hexagonal FeAt3O9 (P63) by r2SCAN => energy above hull 7 meV/atom, density 7.54 g/cm³, formation energy with spin-orbit coupling -0.459 eV/atom
Fe2Co3Ge (P-3m1) by r2SCAN => electrons per atom (filled shells, Ge 4p) 3.4, band centre from the Fermi level (filled shells, Ge 4p) -5.00 eV
monoclinic NiCu3 intermetallic (P2/m) by r2SCAN => calculated band gap 0.00 eV; vs observed: Cu0.75Ni0.25 (alloy, Fm-3m): band gap = 0 eV (metallic, no gap)
orthorhombic lanthanum iridium silicide (La2Ir3Si5) (Ibam) by r2SCAN => absorption of a small sphere in water (400 to 700 nm) 13 μm²/μm³, absorption of a small sphere in water (700 to 1350 nm) 7.0 μm²/μm³
cubic CoNiIrGa intermetallic (F-43m) by r2SCAN (remark: metallic, and in good metals electrons carry most of the heat) => bulk over shear modulus 4.06, longitudinal sound speed 4.72 km/s, transverse sound speed 2.03 km/s, mean sound speed 2.30 km/s, Debye temperature 295 K, minimum lattice thermal conductivity 0.91 W/(m K)
orthorhombic yttrium iridium antimonide (YIrSb) (Pnma) by r2SCAN => elastic constant (C11) 189 GPa, elastic constant (C12) 76.7 GPa, elastic constant (C13) 83.4 GPa, elastic constant (C22) 219 GPa, elastic constant (C23) 150 GPa, elastic constant (C33) 215 GPa
tetragonal SrNi4GeP2 (P4/mmm) by r2SCAN => formation energy -0.61 eV/atom
huntite-type erbium aluminium borate by r2SCAN shifted to the HSE06 gap (remark: 4f levels left out) => onset of direct absorption at 1 per μm 7.65 eV, calculated onset above band gap 0.07 eV, onset of direct absorption at 10 per μm 8.31 eV, direct absorption at 589 nm 0.00 per μm, efficiency of an ideal solar cell 0.5 μm thick by direct absorption 0.0 %